First-principles data

Within PBEsol on r2SCAN+rVV10 geometries, a perovskite-type SrTiO3/CaHfO3 superlattice with (001) interfaces (1 and 1 cation planes in turn, stress-free, space group Pc, pseudocubic axes a ≤ b) (remark: this method missed its lab check) is found to have an optical permittivity along a of 5.03, an optical permittivity along b of 5.03 and an optical permittivity along c of 5.09.
Within PBEsol ΔSCF on r2SCAN+rVV10 geometries, a Hf atom (in C13H17Hf; bonded to 11 C, and to O of the surface) of the adsorbed product of the step O-H* + Hf(MeCp)2Me(OMe) → O-Hf(MeCp)2Me* + MeOH on α-cristobalite SiO2(101) with 4.9 single silanols per nm² (coverage 0.61 per nm²) (remark: its lab check passed, but had no case like this; its calibration, in a metal, may not carry over; the product may have lower forms; less sure for a transition metal in a compound) is found to have a core-level Hf 4f7/2 binding energy (from the vacuum level of the adsorbate-free surface, calibrated to one measured line) of 21.08 eV.